{"formula": "C10H7Sb3", "sg": "P-1", "case": "at 1.5 GPa", "xc": "rVV10", "calculated E_g (direct) [eV]": 0.444}
{"formula": "BaZnAlGa2", "sg": "Imm2", "xc": "PBEsol", "density of states within about 0.2 eV of the Fermi energy [states/eV per atom]": 0.356, "VRH shear modulus G [GPa]": 36.84, "Young's modulus (Voigt–Reuss–Hill average) [GPa]": 90.64, "VRH Poisson's ratio": 0.230, "v_L (polycrystal) [km s⁻¹]": 4.290, "transverse sound velocity v_t of the polycrystalline aggregate [km s⁻¹]": 2.539}
{"formula": "NaLaTl2I6", "sg": "R3", "xc": "LDA+U", "calculated bandgap energy [eV]": 2.82}
{"formula": "NiRu7", "sg": "P-6m2", "case": "(10-10) in-plane biaxial strain of -1.5%, no out-of-plane cell relaxation", "xc": "r2SCAN", "reflectance R at λ = 589 nm [%]": 68.87, "n at 589 nm": 4.941, "optical constant k at λ = 589 nm": 5.310, "n at 193 nm": 0.800, "optical constant k at λ = 193 nm": 2.733}